monoclinic RbSbCl4 (P21/c) by r2SCAN+rVV10 → calculated minimum vertical band gap in the presence of SOC 3.78 eV
C2H4F2O6Pb2S2 (C2/c) by r2SCAN+rVV10 → calculated minimum vertical band gap in the presence of SOC 4.40 eV
tetragonal USc2O6 (P42/mnm) by DFT-r2SCAN → calculated minimum vertical band gap in the presence of SOC 2.05 eV
MoTeSe (P63mc) by r2SCAN+rVV10 → calculated minimum vertical band gap in the presence of SOC 1.23 eV
monoclinic AuAgS3 (P21/c) by DFT-r2SCAN → calculated minimum vertical band gap in the presence of SOC 1.02 eV
rhombohedral AcKO2 (R-3m) by DFT-r2SCAN → calculated minimum vertical band gap in the presence of SOC 3.88 eV
rhombohedral BiRbSeS (R3m) by r2SCAN+rVV10 → calculated minimum vertical band gap in the presence of SOC 1.39 eV
monoclinic ordered BaTe0.75S0.25 (P2/c) by r2SCAN+rVV10 → calculated minimum vertical band gap in the presence of SOC 1.68 eV